Computed values

| formula | case | theory | remark | result |
|---|---|---|---|---|
| amorphous InGaZnO4 quenched at 270 K/ps | Zn atom (bonded to 4 O; 3.23 Å from the defect) at an O vacancy (charge +2; the missing O was bonded to 1 In, 1 Ga and 2 Zn; nearest metals In at 2.4 Å, Zn at 2.4 Å, Ga at 2.6 Å, Zn at 3.0 Å and Zn at 3.2 Å) | LAK on r2SCAN geometries | such values missed their lab check; a learned potential made the glass | ⁶⁷Zn quadrupole coupling C_Q (eQV_zz/h) -20.6 MHz |
| amorphous In-Zn oxide (In:Zn = 1:3) | Zn atom (bonded to 4 O; 2.43 Å from the defect) at an O vacancy holding two H (charge +2; as one H on metal and a hydroxyl; the missing O was bonded to 1 In and 3 Zn; nearest metals Zn at 2.0 Å, Zn at 2.3 Å, Zn at 2.4 Å, In at 2.4 Å and Zn at 3.2 Å) | r2SCAN meta-GGA | such values missed their lab check; a learned potential made the glass; the sign means little, as η is near 1 | ⁶⁷Zn quadrupole coupling C_Q (eQV_zz/h) -23.9 MHz; η (EFG) 0.97 |